Calculated properties

F-terminated Si(110) (one F per surface Si atom), etch step (*Si)(*SiF)2SiF + H(g) → Si-H-Si, with the radical bridging the two atoms whose bond has parted (H• breaking the Si-Si chain bond), periodic slab with a lateral area of 1.25 nm²
functional: RPBE//r²SCAN+rVV10
remark: not checked against measurements
E_rxn (product minus isolated reactants): -0.22 eV

α-cristobalite SiO2(101) with 4.9 single silanols per nm², those unreacted O-H bonds that were held in place (3 per cell) around the step O-HfCl3* + N2H4 → O-HfCl2(NHNH2)* + HCl (earlier: HfCl4 binds at O-H and loses Cl as HCl), 1.6 nm² cell
functional: finite-field PBEsol
remark: not checked against measurements; another conformer than in r2SCAN+rVV10; each bond is taken as a local mode
total IR int. of their str. modes (before step, out-of-plane E-field): 30 km/mol

amorphous oxide of Ga and Zn in the atomic ratio 1:2, O atom (bonded to 1 Ga and 2 Zn; 3.22 Å from the defect) at an O vacancy holding one H (charge -1; as H on metal; the missing O was bonded to 1 Ga and 3 Zn; nearest metals Zn at 1.8 Å, Zn at 1.9 Å, Ga at 2.3 Å, Zn at 2.4 Å and Zn at 3.3 Å)
functional: LAK on r²SCAN geometries
remark: such values missed their lab check; a learned potential made the glass; metals trap two of the electrons, and in HSE06 such forms are almost never as stable as charge +1; includes a lasting rearrangement of the glass
nuclear quadrupole coupling constant C_Q of ¹⁷O: 4.08 MHz

amorphous InGaZnO_x (In/Ga/Zn molar ratio 2/1/1), O atom (neighbours Zn at 1.90 Å (which has 4 O), Zn at 1.96 Å (4 O), Zn at 1.97 Å (3 O), In at 2.19 Å (6 O); H at 2.14 Å; 2.02 Å from the defect) at an O vacancy with one H 3.1 Å away (charge -1; as H on metal; the missing O was bonded to 1 Ga and 2 Zn; the metals nearest to the vacant site are Zn at 1.6 Å, Ga at 1.6 Å, Zn at 2.2 Å, Zn at 2.6 Å and In at 3.3 Å)
functional: DFT-r2SCAN
remark: such values missed their lab check; a learned potential made the glass; the structure isn't a minimum in HSE06; it may ionize in a larger cell; metals trap two of the electrons, and in HSE06 such forms are almost never as stable as charge +1
nuclear quadrupole coupling constant C_Q of ¹⁷O: 2.78 MHz
η (EFG): 0.71

(100) surface of Si0.5Ge0.5 in the 2×1 reconstruction with one H at each end of every dimer, etch step H2O2(g) → H2O (near the surface, with no covalent bond to it) + O (on a further Si and a further Si), with the surface's Si-Si parted (the first reaction of H2O2 near the Si-Ge back bond of (*Ge)2(*GeH)SiH), near the site: one Ge that starts bonded to Si at 2.39, Si at 2.40, Si at 2.44 and Ge at 2.45 Å, 1.22 nm² cell
functional: HSE06-D3(BJ)//r²SCAN+rVV10
remark: r2SCAN+rVV10 missed its lab check on barriers; another bond may react more easily; one random arrangement of the alloy
E(TS) − E(adsorbed reactants): 1.13 eV
transition-state energy relative to the separated reactants: 0.85 eV
reverse activation barrier: 5.69 eV
overall Ea (max. rise from any state to a later state): 1.13 eV

amorphous InGaZnO_x (In/Ga/Zn molar ratio 1/2/1), O atom (bonded to 1 In, 1 Ga and 1 Zn; 3.22 Å from the defect) at an O vacancy (charge 0; the missing O was bonded to 1 In, 1 Ga and 1 Zn; nearest metals Ga at 1.7 Å, In at 1.8 Å, Zn at 1.9 Å, Ga at 3.7 Å and In at 4.0 Å)
functional: HSE06 on r²SCAN geometries
remark: such values missed their lab check; a learned potential made the glass
nuclear quadrupole coupling constant C_Q of ¹⁷O: 4.52 MHz

surface reaction HfI4* + SiCl3* → HfI3* + SiCl3I* on an Si-terminated (210) slab of HfSi (axes b < c < a)
functional: harmonic transition-state theory on optB88-vdW//rev-vdW-DF2
remark: the same calculation in rev-vdW-DF2 missed its lab check on barriers; close to its periodic image, so may depend on the cell's size; the barrier may be too low, as DFT didn't follow the whole path; a much lower path may exist
log10 of the forward rate constant in site⁻¹ s⁻¹ at 200 °C and unit coverages: -4.9
log10 of the forward rate constant in site⁻¹ s⁻¹ at 300 °C and unit coverages: -1.8
log10 of the forward rate constant in site⁻¹ s⁻¹ at 400 °C and unit coverages: 0.3

fluorinated monoclinic HfO2(001), with 7.6 bridging F per nm², then modified (added HF: 5.7 per nm²), recoil ejection of H2O from the surface, individual trajectory after a 1.552 eV surface-normal kick toward the vacuum on H2O as a whole, linked to the slab by 1 O–Hf bond, its O located 0.31 Å below the uppermost atom, 1.06 nm² cell at 0 K
functional: r²SCAN molecular dynamics
remark: may be off, as the trajectory didn't conserve energy well
strongest force attracting the H2O species back towards the surface: 1.09 eV/Å
Δz(H2O) at peak force: 0.46 Å
polar angle of the H2O flight direction upon escape from the surface: 8 degrees
translational kinetic energy of H2O parallel to the surface at the moment of escape: 0.01 eV
kinetic energy of H2O in its center-of-mass frame as it clears the surface: 0.00 eV
slab kinetic energy as H2O clears the surface: 0.22 eV

amorphous oxide of In and Zn in the atomic ratio 5:1, O atom (bonded to 4 In; 3.14 Å from the defect) at interstitial H (charge +1; as a hydroxyl; nearest metals Zn at 2.4 Å, In at 2.6 Å, Zn at 2.7 Å, In at 2.7 Å and In at 2.8 Å)
functional: HSE06 on r²SCAN geometries
remark: such values missed their lab check; a learned potential made the glass
nuclear quadrupole coupling constant C_Q of ¹⁷O: 3.59 MHz

alpha-Al2O3 in R-3c, Mn on Al's site, charge +1, spin 3/2, about C3 symmetry, nucleus: Mn with 6 O at 1.87 to 1.92 Å, part of the defect and with the most spin
functional: DD-PBE0 on HSE06 geometries
atomic spin population (Voronoi partitioning): 2.994 electrons

amorphous oxide of In and Ga in the atomic ratio 3:1, In atom (bonded to 6 O; 2.77 Å from the defect) at interstitial H (charge -1; as a hydroxyl; nearest metals Ga at 2.3 Å, In at 2.6 Å, In at 2.8 Å, Ga at 3.0 Å and In at 3.3 Å)
functional: DFT-r2SCAN
remark: such values missed their lab check, which had only other elements; a learned potential made the glass; the structure isn't a minimum in HSE06; it may ionize in a larger cell; metals trap two of the electrons, and in HSE06 such forms are almost never as stable as charge +1; includes a lasting rearrangement of the glass
C_Q (e²qQ/h) of ¹¹⁵In: -186 MHz
η (EFG): 0.19

amorphous oxide of In and Zn in the atomic ratio 1:2, O atom (bonded to 1 In and 3 Zn; 2.89 Å from the defect) at interstitial H (charge -1; as a hydroxyl; nearest metals Zn at 2.2 Å, Zn at 2.2 Å, Zn at 2.6 Å, In at 2.7 Å and In at 2.9 Å)
functional: LAK on r²SCAN geometries
remark: such values missed their lab check; a learned potential made the glass; it may ionize in a larger cell; metals trap two of the electrons, and in HSE06 such forms are almost never as stable as charge +1
nuclear quadrupole coupling constant C_Q of ¹⁷O: -2.23 MHz

HZO in Pc, W_Hf–Y_Zr center, ordered alloy, ground-state structure in each charge state
functional: DFT-HSE06
remark: not checked against measurements
relaxation volume for q = +1, EF at the VBM: 2.9 Å^3
V_rel (q = +1, EF = CBM): 4.6 Å^3
linear strain dependence of the formation energy under in-plane biaxial tension on (001), defect charge +1, Fermi level pinned at the valence band edge: -63 meV/%
rate of change of formation energy with axial tensile strain, stress applied along [100] only, charge +1, electron chemical potential at the valence band maximum: -57 meV/%

cleavage of Al(CH3)2Cl* into Al(CH3)2* and Cl* on the (110) face of Al/Ni-terminated NiAl predosed with 1.2 iPr-amd per square nanometre, 1.64 nm² cell, iPr-amd: N,N'-diisopropylacetamidinate
functional: harmonic transition-state theory on RPBE//rev-vdW-DF2
remark: may be too fast, as any rise to the separated fragments isn't counted; the reactant is unbound in this method, so this means little
log10(kf/s⁻¹) at 200 °C: 7.5
log10(kf/s⁻¹) at 300 °C: 8.4
log10(kf/s⁻¹) at 400 °C: 9.1

anatase TiO2 in I41/amd, Zn on Ti's site, net spin 1 μB at charge -1 and 0 μB at charge -2
functional: DD-r²SCAN
remark: one charge is never the lowest (negative U); such values missed their lab check
ħΩ (charge -1, -1/-2 configuration coordinate): 38 meV
reorganisation energy λ for q = -2, starting at the q = -1 equilibrium geometry: 1.57 eV
HR factor, q = -2, starting at the q = -1 geometry: 33
ħΩ (charge -2, -1/-2 configuration coordinate): 44 meV
spectral width of the emission at T = 0 K (e⁻ capture, initial q = -1): 0.63 eV

gas-phase reaction Ti(vinyl)(OMe)3 → Ti(OMe)3 + vinyl
functional: ωB97M-V//PBE0-D3(BJ)
remark: not checked against measurements
free energy change ΔG for the reaction at 700 K, 1 bar: 131 kJ/mol

gaseous SI, name: sulfur monoiodide
functional: binary-encounter-Bethe (BEB) theory on G0W0 levels//ωB97X-D3(BJ)
remark: not checked against measurements
electron-impact total ionization cross section (TICS) at 10 eV: 0.192 Å²
electron-impact total ionization cross section (TICS) at 12 eV: 0.923 Å²
electron-impact total ionization cross section (TICS) at 15 eV: 2.68 Å²
electron-impact total ionization cross section (TICS) at 20 eV: 5.04 Å²
electron-impact total ionization cross section (TICS) at 30 eV: 7.80 Å²
electron-impact total ionization cross section (TICS) at 50 eV: 9.34 Å²

CN overlayer on Ir(100), simulation cell of 1.19 nm² in the surface plane
functional: rev-vdW-DF2
remark: lies above a mixture of thinner and denser layers in rev-vdW-DF2
adlayer formation energy per adsorbate at 10.9 nm⁻², from CH4(g), NH3(g) and H2(g): 2.65 eV

Y2Si2O7 in the amorphous state, one N2 molecule, at one cell's bottleneck, in a ring of 4 Y, 2 Si and 6 O atoms, centred 1.15 Å from the nearest atom of the undisturbed glass, closest contact N to O 2.32 Å
functional: r²SCAN on r²SCAN+rVV10 geometries
remark: not checked against measurements; a learned potential made the glass; bonds of the glass change; a lower path may be missing
overall permeation barrier along the optimal minimum-energy path (MEP) through the glass, referenced to the isolated gas species: 3.56 eV
diffusion energy barrier ΔE_diff (top of the easiest pathway through the glass, with the lowest-energy site as zero): 2.74 eV

amorphous oxide of In and Ga in the atomic ratio 1:2, H atom (neighbours Ga at 1.56 Å (which has 3 O), Ga at 2.06 Å (4 O); nearest O at 2.38 and 2.54 Å) at an O vacancy with one H 3.7 Å away (charge 0; as H on metal; the missing O was bonded to 3 Ga; the metals nearest to the vacant site are Ga at 1.8 Å, Ga at 1.9 Å, In at 2.7 Å, Ga at 2.9 Å and Ga at 3.8 Å)
functional: HSE06 on r²SCAN geometries
remark: a learned potential made the glass; this form is never the stable one in HSE06
atomic s spin population ρs in the PAW sphere: 0.002 electrons

bare (10-10) surface of wurtzite ZnO, etch step *ZnF + HF(g) → *ZnF-F + H (on 1 O), where F is shared with Zn (HF splitting its H-F bond; once the site has reacted with 1 HF), periodic slab with a lateral area of 1.34 nm²
functional: r²SCAN+rVV10
remark: not checked against measurements; a barrierless path may exist; a higher saddle may lie on the way; a lower path may exist
E(TS) − E(adsorbed reactants): 0.67 eV
transition-state energy relative to the separated reactants: -0.50 eV
reverse activation barrier: 0.66 eV

Si–O bond scission in Si(OSiH3)2(CH3)–OSiH3 (low-k SiCOH cluster model) by HF together with H3O⁺ in water, associative mechanism, 3 additional explicit waters, preformed etchant complex at 1 mol/L
functional: LC-ωPBE-D3(BJ)/SMD//B3LYP-D4
remark: this method missed its lab check; the change with temperature is unreliable
lg(k/s⁻¹) per bond from Eyring theory at 80 °C and c(preassociated etchant) = 1 mol/L: -2.1

wz-ZnO:Na,Ga with 4.17% Na and 4.17% Ga as percentages of all cation sites, σ = 0, Zn44Na2Ga2O48 SQS (one configuration), homogeneous P reversal, wurtzite → h-BN-like → inverted wurtzite
functional: r²SCAN+rVV10
remark: not checked against measurements
ferroelectric switching barrier: 94.7 meV per formula unit
energy difference between the reversed and initial states at fixed dopant positions: 1.8 meV per formula unit
Psp (half the switching charge along c): 84.7 μC/cm²

reaction Ru(C2H5)(Cp)* → Ru(Cp)* + C2H5* on Ru(10-11)
functional: harmonic transition-state theory on r²SCAN+rVV10//rev-vdW-DF2
remark: the same calculation in rev-vdW-DF2 missed its lab check on barriers; the barrier may be too low, as DFT didn't follow the whole path; the barrier may be far too high, as the path may not begin at the reactant's lowest pose
log10(k_rev/s⁻¹) at 300 °C, per site at unit coverages: 3.5